Within PET-OMat-S (machine-learned potential), Ge1 Ir3 in I4/mcm (remark: without LO-TO splitting) is found to have a highest Γ-point phonon frequency of 278 1/cm.
CaYCu2Ge2 in P-3m1 was studied in PET-OMAD-S (machine-learned potential) (remark: without LO-TO splitting), where its highest Γ-point phonon frequency equals 231 1/cm.
K2 Pb1 Se1 Te1 in P2_1/m was studied in PET-MAD-S 1.6 (machine-learned potential) (remark: without LO-TO splitting), where its highest Γ-point phonon frequency equals 192 1/cm.
Mg1 Pd1 Y1 in Pnma was studied in PET-MAD-S 1.6 (machine-learned potential) (remark: without LO-TO splitting), where its highest Γ-point phonon frequency equals 267 1/cm.
Within SevenNet-l3i5 (machine-learned potential), Ba1 Cd2 Cs2 O4 in C2/m (remark: without LO-TO splitting) is found to have a highest Γ-point phonon frequency of 421 1/cm.
C1 N3 Nb3 Ti1 in R3m was studied in DFT (PBEsol) (remark: without LO-TO splitting), where its highest Γ-point phonon frequency equals 698 1/cm.
Within SevenNet-l3i5 (machine-learned potential), Ba1 Ga1 Pt1 in P4/nmm (remark: without LO-TO splitting) is found to have a highest Γ-point phonon frequency of 151 1/cm.
Al3 Co2 Mn1 in P4/mmm was studied in r2SCAN meta-GGA (remark: doubtful; without LO-TO splitting), where its highest Γ-point phonon frequency equals 414 1/cm.